* TeSe2 (P-3m1): r2SCAN+rVV10 rigidity modulus 19 GPa, Young's modulus 47 GPa
* Sc7Ta8N16 (P-3m1, no. 164): DFT-r2SCAN enthalpy of formation -1.76 eV per atom
* PdSiSe (P213, no. 198): r2SCAN+rVV10 volume 17.6 Å³/atom
* Yb6Cu23 (Fm-3m, no. 225): DFT-r2SCAN net magnetization 0.00 μ_B/atom
* MgNi4P2 (P42/mnm, no. 136): DFT-r2SCAN enthalpy of formation -0.57 eV per atom
* Cs2La2Ti3O10 (C2/c, no. 15): r2SCAN+U+rVV10 net magnetization 0.00 μ_B/atom
* Cu13Ta6Nb6O36 (C2/m, no. 12), compare: mixture: RPBE against the same mixture relaxed again ΔE_RPBE vs. competing-phase mixture 25 meV/atom
* FeCo4Al3 (P4/mmm, no. 123): DFT-r2SCAN maximum atomic magnetic moment μ_max 3.02 μB, μ0M 0.00 T, magnitude of the spin polarisation P at the Fermi energy 0.00 %, FM stabilisation energy against the most favourable competing order -12 meV per magnetic atom